We ran optB88-vdW on ordered Zr0.5Ti0.5Si2 in F222 and found that its density of states within about 0.2 eV of the Fermi energy is 0.364 states/eV per atom. We ran PBEsol on YNi2Si2 in I4/mmm and found that its density of states within about 0.2 eV of the Fermi energy is 0.607 states/eV per atom. When MnP-type CrP is calculated with r2SCAN, the density of states within about 0.2 eV of the Fermi energy is 0.783 states/eV per atom. We ran PBEsol on a film, in (010) orientation, of ordered Ta0.25Nb0.75Ru (film thickness ~12 Å, plane indexed on the ordered lattice, V replacing the outermost Nb atoms) and found that its density of states within about 0.2 eV of the Fermi energy is 0.854 states/eV per atom.